Simulation summary

Cu4Pt3(100) (I4/mmm, no. 139), slab thickness = 4.1 Å by PET-OMat-S (machine-learned potential) → surface energy 1.83 J/m2